Calculated properties

Compound	Space group	Functional	CIELAB lightness L*	CIE 1976 a* coordinate	CIELAB yellow-blue coordinate b*	CIELAB chroma
GaInLa2	Fm-3m, cubic	r2SCAN	83	-5	3	5
GaN2Y3	P6_3/mmc, hexagonal	r2SCAN	70	5	12	13
AsBMg2Pd6	P-1, triclinic	r2SCAN	79	-2	6	6
Ca2Cu3NiSn4	P-4m2, tetragonal	r2SCAN	75	12	1	12
RuZn13	C2/m, monoclinic	r2SCAN	82	1	-3	3
Co4Ga3Sc	P4/mmm, tetragonal	r2SCAN	75	0.00	2	2
AgCoTe2	R-3m, rhombohedral	r²SCAN+rVV10	69	6	1	6
Co2CuGe	I4/mmm, tetragonal	r2SCAN	77	1	4	4
GaPd3Sc	Cmcm, orthorhombic	r2SCAN	75	-1	8	8
AsHfPTi	P-6m2, hexagonal	r2SCAN	75	-1	4	4
C3PTi4	P6_3/mmc, hexagonal	r2SCAN	74	0.00	-1	1
Au4CuY5	P4/mmm, tetragonal	r2SCAN	68	8	8	11
Ac2GeTe	R-3m	r²SCAN+rVV10	60	4	-7	8
Ca2Ge2Ni	C2/m, monoclinic	r2SCAN	74	-5	3	6
MgPd6Sb2	C2/m, monoclinic	r2SCAN	76	3	4	5
Ta3Ru	Immm	r2SCAN	82	0.00	0.00	1